Computed values

Within PBE, Nb3WC2 (Cm, No. 8) (remark: doubtful: it includes the strain energy of another functional's geometry) is found to have an enthalpy of formation of -0.47 eV/atom.

Within r²SCAN, V2AgO4 (I41/amd, No. 141) (FM) (remark: doubtful: it includes the strain energy of another functional's geometry) is found to have an enthalpy of formation of -2.06 eV/atom.

Within PBEsol, Ge9Si2C5 (Pm) is found to have an enthalpy of formation of 0.61 eV/atom.

Li8SrMgB4O12 (P2/m, No. 10) was studied in PBEsol (remark: doubtful: it includes the strain energy of another functional's geometry), where its enthalpy of formation equals -2.40 eV/atom.

TiCd (P4/nmm, No. 129) was studied in PBEsol, where its enthalpy of formation equals -0.09 eV/atom.

Within LDA, Cd4S3Te (Cm, No. 8) is found to have an enthalpy of formation of -0.56 eV/atom.

ScNbPS2 (R3m) was studied in optB88-vdW, where its enthalpy of formation equals -1.47 eV/atom.

CdZnW2O8 (P2, No. 3) was studied in PBE, where its enthalpy of formation equals -1.94 eV/atom.

Within rev-vdW-DF2, SnReS4 (P2/m) is found to have an enthalpy of formation of -0.40 eV/atom.

Within PET-OMat-S (machine-learned potential), Hf3ZrN2 (Cc, No. 9) is found to have an enthalpy of formation of -1.31 eV/atom.

Within rev-vdW-DF2, WPtSe2Te2 (P2/m, No. 10) is found to have an enthalpy of formation of -0.10 eV/atom.

Within PBEsol, NiPO3 (R3m, No. 160) is found to have an enthalpy of formation of -1.07 eV/atom.

GeHf2O6 (C222, No. 21) was studied in r²SCAN (remark: doubtful: it includes the strain energy of another functional's geometry), where its enthalpy of formation equals -2.92 eV/atom.

Within MS2, Ti5Nb2N7 (C2/m, No. 12) (C2/m atomic arrangement with 48% mixed pairs) (remark: doubtful: it includes the strain energy of another functional's geometry) is found to have an enthalpy of formation of -1.57 eV/atom.

Ga4Se3Te3 (P2/m, No. 10) was studied in PBE+D3(BJ), where its enthalpy of formation equals -0.31 eV/atom.

Y2GaAlO6 (P-6m2, No. 187) was studied in PBEsol, where its enthalpy of formation equals -3.10 eV/atom.